Simulation summary

At the r2SCAN meta-GGA level, Ag3GeS4 (Pmn21) shows a minimum Ge–S interatomic distance of 2.23 Å and a minimum Ag–S interatomic distance of 2.50 Å.
According to r2SCAN+rVV10, C6H8N4O4 (Cc) has a minimum H–N interatomic distance of 1.02 Å, a minimum C–H interatomic distance of 1.08 Å, a minimum C–O interatomic distance of 1.23 Å, a minimum O–N interatomic distance of 1.25 Å and a C–C nearest-neighbor distance of 1.38 Å.
According to r2SCAN meta-GGA, Cu4LaZn8 (I4/mmm) has a Cu–Cu nearest-neighbor distance of 2.43 Å, a minimum Cu–Zn interatomic distance of 2.54 Å, a Zn–Zn nearest-neighbor distance of 2.62 Å and a minimum La–Zn interatomic distance of 3.14 Å.
According to r2SCAN meta-GGA, COZr6 (R32) has a minimum Zr–C interatomic distance of 2.27 Å and a minimum Zr–O interatomic distance of 2.27 Å.
According to r2SCAN meta-GGA, Ca5In4Pd (P4/mmm) has a minimum Ca–Pd interatomic distance of 3.12 Å and a minimum Ca–In interatomic distance of 3.30 Å.
According to r2SCAN meta-GGA, Ni5SbSi (P4/mmm) has a Ni–Ni nearest-neighbor distance of 2.41 Å, a minimum Ni–Si interatomic distance of 2.41 Å and a minimum Ni–Sb interatomic distance of 2.55 Å.
At the r2SCAN meta-GGA level, Co5InLa12 (Immm) shows a Co–Co nearest-neighbor distance of 2.34 Å, a minimum La–Co interatomic distance of 2.66 Å and a minimum La–In interatomic distance of 3.53 Å.
At the r2SCAN+U+rVV10 level, Cl3HgV (P-1) shows a minimum V–Cl interatomic distance of 2.38 Å and a Hg–Hg nearest-neighbor distance of 2.86 Å.
According to r2SCAN meta-GGA, Al9Rh8Ti13 (R3m) has a minimum Rh–Al interatomic distance of 2.49 Å and a minimum Ti–Rh interatomic distance of 2.53 Å.
At the r2SCAN+rVV10 level, CaO6Te2Zn (C2/c) shows a minimum Te–O interatomic distance of 1.85 Å, a minimum Zn–O interatomic distance of 1.89 Å and a minimum Ca–O interatomic distance of 2.31 Å.
At the r2SCAN meta-GGA level, Al2LaPt (Cmcm) shows a minimum Pt–Al interatomic distance of 2.54 Å and a minimum La–Pt interatomic distance of 3.12 Å.
According to r2SCAN meta-GGA, Cu6NiPt (P4/mmm) has a Cu–Cu nearest-neighbor distance of 2.50 Å, a minimum Ni–Cu interatomic distance of 2.50 Å and a minimum Pt–Cu interatomic distance of 2.57 Å.